Calculations on strontium magnesium zinc silicide (SrMgZnSi₂) (I4̄m2, #119) with SevenNet-l3i5 (machine-learned potential) yield an elastic stiffness coefficient c44 of 22.24 GPa, a Hill-averaged Poisson ratio of 0.318, a longitudinal sound speed in the polycrystalline material of 4.622 km s⁻¹, an aggregate shear-wave velocity VS of 2.389 km s⁻¹ and a θD^el of 289.9 K. With PET-OMat-S (machine-learned potential), we obtain for the Ni-Ru-Cu compound NiRu₃Cu₈ (P3̄m1, #164) an elastic stiffness coefficient c44 of 55.43 GPa, a Hill-averaged Poisson ratio of 0.328, a longitudinal sound speed in the polycrystalline material of 5.166 km s⁻¹, an aggregate shear-wave velocity VS of 2.616 km s⁻¹ and a θD^el of 378.0 K. Calculations on Sn4Pb2SeTe5 (P3m1) with DFT-PBEsol yield an elastic stiffness coefficient c44 of 48.90 GPa, a Hill-averaged Poisson ratio of 0.243, a longitudinal sound speed in the polycrystalline material of 3.476 km s⁻¹, an aggregate shear-wave velocity VS of 2.025 km s⁻¹ and a θD^el of 212.9 K. With DFT-PBEsol, we obtain for the Sc-Rh-Cu-Al compound ScRhCuAl (F4̄3m, #216) an elastic stiffness coefficient c44 of 68.59 GPa, a free-carrier plasma energy averaged over all directions of 5.407 eV, a (ρλ)_avg over directions of 9.420 10⁻¹⁶ Ω m², a Hill-averaged Poisson ratio of 0.346, a longitudinal sound speed in the polycrystalline material of 5.591 km s⁻¹ and an aggregate shear-wave velocity VS of 2.713 km s⁻¹. With DFT-PBEsol, we obtain for the Mg-Sc-Ir-Ni compound MgScIrNi (F4̄3m, #216) an elastic stiffness coefficient c44 of 79.81 GPa, a Hill-averaged Poisson ratio of 0.341, a longitudinal sound speed in the polycrystalline material of 4.803 km s⁻¹, an aggregate shear-wave velocity VS of 2.361 km s⁻¹ and a θD^el of 320.0 K. Calculations on SrY2Ag2Au (I4mm) with MACE-MPA-0 (machine-learned potential) yield an elastic stiffness coefficient c44 of 24.01 GPa, a frequency of the highest optical mode at Γ in the computed cell of 130.2 cm-1, a Hill-averaged Poisson ratio of 0.285, a longitudinal sound speed in the polycrystalline material of 3.343 km s⁻¹, an aggregate shear-wave velocity VS of 1.833 km s⁻¹ and a θD^el of 206.0 K. Calculations on CdNbIr2 (P4/mmm) with SevenNet-0 (machine-learned potential) yield an elastic stiffness coefficient c44 of 31.73 GPa, a Hill-averaged Poisson ratio of 0.417, a longitudinal sound speed in the polycrystalline material of 3.974 km s⁻¹, an aggregate shear-wave velocity VS of 1.502 km s⁻¹ and a θD^el of 198.9 K. Calculations on Ga₅InP₃As₃ (P3m1, #156) with MACE-MPA-0 (machine-learned potential) yield an elastic stiffness coefficient c44 of 30.45 GPa, a Hill-averaged Poisson ratio of 0.283, an empirical-model Hv of 5.249 GPa, a longitudinal sound speed in the polycrystalline material of 4.962 km s⁻¹, an aggregate shear-wave velocity VS of 2.730 km s⁻¹ and a θD^el of 317.8 K. With DFT-PBEsol, we obtain for lithium aluminum tin oxide (LiAlSn₂O₆) (R3, #146) an elastic stiffness coefficient c44 of 86.45 GPa, a frequency of the highest optical mode at Γ in the computed cell of 689.7 cm-1, a Hill-averaged Poisson ratio of 0.238, a longitudinal sound speed in the polycrystalline material of 6.740 km s⁻¹, an aggregate shear-wave velocity VS of 3.953 km s⁻¹ and a θD^el of 593.7 K. With MACE-MPA-0 (machine-learned potential), we obtain for the Mn-Ni compound Mn₅Ni (P6̄2m, #189) an elastic stiffness coefficient c44 of 44.03 GPa, a Hill-averaged Poisson ratio of 0.278, a longitudinal sound speed in the polycrystalline material of 5.095 km s⁻¹, an aggregate shear-wave velocity VS of 2.825 km s⁻¹ and a θD^el of 419.8 K. Calculations on Mn₅SSe₃Te (R3m, #160) with SevenNet-l3i5 (machine-learned potential) (remark: not the ground state) yield an elastic stiffness coefficient c44 of 6.85 GPa, a Hill-averaged Poisson ratio of 0.424, a longitudinal sound speed in the polycrystalline material of 3.878 km s⁻¹, an aggregate shear-wave velocity VS of 1.412 km s⁻¹ and a θD^el of 160.4 K. Calculations on the Ag-Au-Cu compound AgAu₂Cu₉ (P3̄m1, #164) with MACE-MPA-0 (machine-learned potential) yield an elastic stiffness coefficient c44 of 39.10 GPa, a Hill-averaged Poisson ratio of 0.343, a longitudinal sound speed in the polycrystalline material of 4.164 km s⁻¹, an aggregate shear-wave velocity VS of 2.037 km s⁻¹ and a θD^el of 285.5 K.